Simulation summary

| formula | symmetry | case | method | remark | ⟨d(Si–O)⟩ over 2 O neighbors of the defect Si [Å] | ⟨d(F–Y)⟩ over 2 Y neighbors of the defect F [Å] |
|---|---|---|---|---|---|---|
| cubic yttrium oxide | Ia-3 | Si_Y-F_O, C1-symmetric defect with net charge -2 | HSE06 at r2SCAN's lattice | the structure may be metastable in r2SCAN | 1.776 | 2.200 |